{"formula": "Si0.5Ge0.5(100)-(2×1), with one H on each dimer atom versus amorphous Si3N4 with 4.3 NH2 and 4.3 NH per nm²", "case": "initial uptake of MoF6 with no inhibitor, precursor pressure of 10 Pa", "xc": "transition-state theory on rev-vdW-DF2//r2SCAN+rVV10 (no better than guessing on published processes)", "remark": "this method missed its lab check on sticking probabilities; first steps on ideal surfaces, not a film's selectivity; one patch of a glass that a learned potential made; the slab has a lower form; this approach missed its lab check on selectivity; uptake on H-terminated SiGe may be too high", "log10 of the uptake rate on H-terminated SiGe over that on Si₃N₄ at 550 °C": -3.8}